1. water-solvated [Pd(C2H4NO2)(OH)(H2O)] complex, square planar, singlet, ligand bound by 1 amine N and 1 carboxyl O; ligand, in any protonation state: glycinate: B3LYP-D4/C-PCM with no outer waters Pd-N(amino) bond length 2.023 Å, Pd-O(carboxy) bond length 2.042 Å, bond length R(Pd–OH) 1.986 Å, Pd–OH₂ distance 2.111 Å